Simulation summary

crystal, symmetry, system, theory, remark, result
NiSi, "Pnma, #62", "solute Ti atoms, chemical potentials bounded by the elemental phases or spontaneous vacancy formation, competing compounds not considered", RPBE on r2SCAN geometries, the same calculation in r2SCAN missed its lab check; this route is in doubt, "Ni-rich equilibrium activation enthalpy of diffusion via V_Ni, with its most stable site as the zero of energy 5.18 eV; Q (V_Ni mechanism, equilibrium, Si-rich, from the most stable site) 2.70 eV"
cubic BAs, "F-43m, #216", interstitial W atom (W_i), HSE06, a lower state may be missing; this method missed its lab check on levels, "ZPL of the conduction-band-to-defect transition (initial charge state +1) 1.16 eV; relaxation energy for electron capture in charge state +1 0.13 eV; ⟨ħω⟩ (e⁻ capture, initial q = +1) 37 meV; Huang–Rhys factor (lower bound) for electron capture in the +1 charge state 3.4; classical energy barrier to non-radiative electron capture by the defect in charge state +1 2.14 eV; E_em (radiative e⁻ capture, initial charge +1) 1.03 eV"
a-InGaZnO4 (cooled at 270 K/ps) with interstitial H, -, independent structural model 8 with 168 atoms, r2SCAN + transition-state theory, a learned potential made the glass; not checked against measurements, D_H/D_D at 100 °C 1.6; D_H/D_D at 200 °C 1.6; D_H/D_D at 300 °C 1.5; D_H/D_D at 400 °C 1.5
otherwise H-passivated (110) surface of Si, -, "band of the bend of H bonded to two Si (one mode per cell) at the reacting site after the step SiH3* → SiH* + H2(g) (at two bonded surface atoms (Si-SiH3 and Si-H)), 1.3 nm² per periodic cell", rev-vdW-DF2, the product may have lower forms, band position (harmonic approximation) 650 1/cm